First-principles data

Within r2SCAN+rVV10, a nanosheet of S4Se2Sn2Ti (Cm, no. 8) (2L) is found to have a cleavage energy of 0.29 J/m2.
GeHfSiTi (Pm, no. 6) was studied in SCAN, where its density of states N(E) averaged over approximately E_F ± 0.4 eV equals 0.323 states/eV per atom.